Simulation summary

With PBEsol+SOC, we obtain for intermetallic Pt₃Ni₂Au [P4/mmm, tetragonal] a net magnetic moment μ of 0.3 μB/atom.
Calculations on the strontium barium oxide Sr₅BaO₆ [C2/m, monoclinic] with r²SCAN yield a lowest ω_opt(Γ) (< 0 if imaginary) of 91.53 cm⁻¹.
With r²SCAN, we obtain for the lead mercury zinc telluride PbHg₂ZnTe₄ [P3m1, trigonal] a ρ of 6.789 g/cm^3, a mean nearest-neighbour distance of 2.807 angstrom, a unit-cell parameter a of 4.543 angstrom, a c lattice constant of 16.20 angstrom and a mean Pb-site bond distance (CN = 4) of 3.150 angstrom.
With PBEsol, we obtain for AlSiCN [P3m1, trigonal] a lowest ω_opt(Γ) (< 0 if imaginary) of 242.0 cm⁻¹, an average lattice thermal conductivity at 300 K of 285.1 W/(m·K), a κL (⊥ c, 300 K) of 317.1 W/(m·K), a c-axis lattice thermal conductivity at 300 K of 221.0 W/(m·K) and a Tr(κL)/3 at 300 K with zero isotopic mass variance of 293.9 W/(m·K).